Calculated properties

Calculations on an O vacancy near the o-Hf$_{0.5}$Zr$_{0.5}$O$_2$(100)/a-Al$_2$O$_3$ interface (0.1 Å into the orthorhombic Hf0.5Zr0.5O2 from interface 2, at a site bonded to 1 Al + 1 Hf + 1 Zr) with DFT-r2SCAN (remark: one site in one model; shallow levels aren't counted) yield a thermodynamically stable charge state at E$_F$ = E$_{VBM}$ of orthorhombic Hf$_{0.5}$Zr$_{0.5}$O$_2$ of 2 e and a stable charge q for E$_F$ at the CBM of orthorhombic Hf$_{0.5}$Zr$_{0.5}$O$_2$ of 0.00 e.